amorphous Ga₂O₃ (a-Ga₂O₃), Ga atom (neighbours O at 1.78, 1.86, 1.87 and 1.89 Å; nearest metal Ga at 3.14 Å; 6.7 Å from the defect) at an O vacancy holding one H (charge 0; as H on metal; the missing O was bonded to 3 Ga; nearest metals Ga at 1.7 Å, Ga at 1.8 Å, Ga at 2.4 Å, Ga at 3.0 Å and Ga at 3.2 Å) / r2SCAN (remark: not checked against measurements; a learned potential made the glass; this method's Ga and In couplings were 30 to 70% too small in two measured radicals; the isotropic part lacks core polarization; this form is never the stable one in HSE06) / ⁶⁹Ga isotropic HFC constant: 34.9 MHz / ⁶⁹Ga principal hyperfine coupling (smallest in magnitude): 31.3 MHz / principal value of A(⁶⁹Ga) with the second-largest magnitude: 31.9 MHz / gallium-69 principal hyperfine parameter A of largest magnitude: 41.7 MHz